Computed values

Hf2TaC3 [P-3m1] by r²SCAN (remark: without LO-TO splitting) -> highest optical phonon frequency at Γ 667 cm⁻¹
Nb3Ru [P4/mmm] by HISS -> cell volume per atom 17 Å³/atom
Cu2ZnGeS3Te [Cm] by GGA-PBEsol -> lowest optical phonon frequency at Γ (imaginary shown as negative) 67.93 cm⁻¹
In2GeS [R-3m], keeping the In2SiS lattice by LDA -> calculated band gap 0.0 eV
Al5P2AsN2 [I-4m2], external pressure of 3 GPa by r²SCAN (remark: without LO-TO splitting) -> highest optical phonon frequency at Γ 624 cm⁻¹
PdAu [C2/m] by EAM (force field) -> lowest optical phonon frequency at Γ (imaginary shown as negative) 62.33 cm⁻¹
Ba3In2As3P [C2] by GGA-PBEsol (remark: doubtful) -> average high-frequency dielectric constant 11.13, isotropically averaged refractive index n(λ → ∞) 3.336
PtZn2Cu4 [I4/mmm] by r²SCAN -> electron-phonon resistivity at 300 K 6 μΩ-cm